Computed values

With GGA-PBEsol, we obtain for Au replacing Si (Au_Si) in B20 CoSi [No. 198] (substituted fraction x = 1/16) (remark: doubtful) a ΔE_sub of 3.2 eV.
Calculations on Ni2Cu13 [No. 2] with r²SCAN yield an a-axis lattice constant of 4.346 angstrom, a b lattice parameter of 5.639 angstrom and a unit-cell parameter c of 7.542 angstrom.
With r2SCAN+D3(BJ), we obtain for an atomically thin sheet of Zr2Pt3Se10 [No. 12] (2-layer-thick film) a cleavage energy Ecl of 0.4 J/m2.
With MS-B86bl, we obtain for neutral antisite Mo on the Zr sublattice (Mo_Zr) (site 2 of 2) in Zr3TiMo2N6 [No. 2] (36-atom simulation cell, with respect to the elemental phases) (remark: doubtful: it includes the strain energy of another functional's geometry) a formation enthalpy of 2.5 eV.